According to HSE, Li5AgSb2O8 in P-4 (remark: doubtful: the cell and its end members may not have kept one structure) has an enthalpy of mixing ΔH_mix from the P-43n end members Ag3SbO4 and Li3SbO4 of 13.48 meV atom⁻¹.